First-principles data

With DFT-r2SCAN, we obtain for MnRhP2 [Pmc21] a largest spin moment within a sphere of 2.52 μB and a best other order less best altermagnet of -80 meV per magnetic atom.